At the PBEsol ΔSCF on r2SCAN+rVV10 geometries level, an O atom (bonded to H and C, and to Ga of the surface) of intact adsorbed MeOH on bare GaAs(110) surface (adsorbate coverage of 0.74 per nm²) (remark: not checked against measurements) shows an O 1s core-level shift relative to O bonded to H and C in gas-phase methanol of -0.66 eV. According to PBEsol ΔSCF on HSE06+D3(BJ) geometries, an O atom (bonded to 3 Hf at 1.98 to 2.23 Å; 1.4 Å from the defect's centre; 4.5 Å into the amorphous HfO2 from the interface) at interstitial H (charge +1; 3.7 Å into the amorphous HfO2 from the interface) in a stack of amorphous HfO2 on monolayer MoS2 (remark: atoms' shifts narrowly missed their lab check; one small model of the interface) has an O 1s binding energy shift relative to the average inside the defect-free amorphous HfO2 of 0.46 eV, an initial-state contribution to the O 1s core-level shift relative to the mean line position inside defect-free amorphous HfO2 of 0.35 eV and an O 1s binding energy shift arising from final-state effects, relative to the average line inside the amorphous HfO2 in the absence of the defect of 0.11 eV. According to r2SCAN ΔSCF, an O atom (neighbours Ga at 1.84 Å (which has 5 O), Ga at 1.87 Å (5 O), In at 2.09 Å (4 O)) in amorphous InGaZnO4 of low density (4.75 g/cm³) (defect-free, quenched sample 7) (remark: not checked against measurements; a learned potential made the glass) has a core-electron binding energy shift ΔCEBE of O 1s from the O mean in the defect-free film of 0.18 eV. According to PBEsol ΔSCF on HSE06 geometries, an O atom (bonded to 2 Al at 1.79 to 1.80 Å, 1 Zn at 2.02 Å and 1 In at 2.41 Å; 3.2 Å from the defect's centre; 0.7 Å into the amorphous In3GaZn2O8 from the interface) at an O vacancy with added NH (charge +3; spin moment 1 μB; 1.0 Å into the amorphous In3GaZn2O8 from the interface) in a stack of amorphous Al2O3 on amorphous In3GaZn2O8 (remark: atoms' shifts narrowly missed their lab check; one small model of the interface; the mean of any spin-split line; includes a wider rearrangement of the stack; atoms move off their sites) has an O 1s binding energy shift relative to the average inside the defect-free amorphous In3GaZn2O8 of 1.73 eV.